Simulation summary

The reaction O-H* + SiH3Cl → O-SiH3* + HCl (first ligand exchange) on α-cristobalite SiO2(101) surface with 4.9 single silanol groups/nm² (A_cell = 1.63 nm²) was studied in r2SCAN+rVV10, where its TS bond length of the new H-Cl bond equals 2.49 angstrom, its TS bond length of the new Si-O bond equals 1.95 angstrom, its saddle-point distance R(O···H) of the bond broken in the reaction equals 0.98 angstrom and its saddle-point distance R(Si···Cl) of the bond broken in the reaction equals 2.29 angstrom. The reaction AsH3(g) + Cl* → AsH2* + HCl(g) (exchange with a surface group; the molecule's H atom bonds to the surface group's Cl atom, and the rest of the molecule stays on the surface) at a surface Ga atom at the trench's edge on otherwise clean GaAs(001)-β2(2×4) (a neighbouring As bears H, 2.55 nm² cell) was studied in r2SCAN+rVV10, where its d(H–Cl) at the TS (bond formed) equals 1.30 angstrom, its R(As-H) in the transition-state geometry, bond broken equals 2.56 angstrom, its R(Ga-Cl) in the transition-state geometry, bond broken equals 3.49 angstrom and its lower bound on the imaginary frequency of the transition state equals 64 cm⁻¹.